HSE06 gives an Al vacancy near the interface of Al2O3 on Al0.25Ga0.75N(0001) (6.0 Å into the Al0.25Ga0.75N from interface 1, the Ga face, (0001), of Al0.25Ga0.75N against Al2O3, at a site bonded to 4 N) (remark: one site in one model; this method missed its lab check) an E$_t$ − E$_v$ (-1/-2), a-Al$_2$O$_3$ of 2.24 eV, a (-1/-2) charge transition level below the CBM of amorphous Al$_2$O$_3$ of 3.19 eV, a thermodynamic charge-state transition energy (-2/-3) from the valence band top of Al$_{0.25}$Ga$_{0.75}$N of 2.47 eV, a thermodynamic transition level (-2/-3), energy below the conduction band edge of Al$_{0.25}$Ga$_{0.75}$N of 1.25 eV, an E$_t$ − E$_v$ (-2/-3), a-Al$_2$O$_3$ of 2.67 eV and a (-2/-3) charge transition level below the CBM of amorphous Al$_2$O$_3$ of 2.77 eV.
HSE06 gives near-interfacial N_i defect in an a-Al$_2$O$_3$/a-InGa$_3$Zn$_2$O$_8$ stack (0.7 Å into the amorphous InGa3Zn2O8 from interface 2, bonded to 1 In + 2 O at charge +3, bonded to 1 Ga + 1 O + 2 Zn at charge -1) (remark: one site in one model; the glass itself may hold the carrier; includes a wider rearrangement of the stack; this method missed its lab check) an E$_t$ − E$_v$ (+1/0), a-Al$_2$O$_3$ of 1.97 eV and a (+1/0) charge transition level below the CBM of amorphous Al$_2$O$_3$ of 3.46 eV.